Calculated properties

tetragonal NbBaLiO<sub>4</sub> (space group I-4) by PBE → net magnetization 0.0 Bohr magnetons per atom
Ruddlesden-Popper Mn<sub>2</sub>Sr<sub>3</sub>O<sub>7</sub> by r2SCAN linear response, Monte Carlo → AFM transition temperature T_N from linear-response J<sub>ij</sub> 124 K; vs observed: Néel temperature = 160 K (n=2 Ruddlesden-Popper, neutron powder diffraction)
tetragonal UPaBaO<sub>6</sub> (space group P4/nmm) by r2SCAN → crystal density 7.25 g/cm³, energy above the convex hull of competing phases 26 meV/atom, atomisation energy per atom 7.08 eV/atom
Ba2MnSiO6 (space group P21) by r2SCAN+U → atomic volume 15 Å³/atom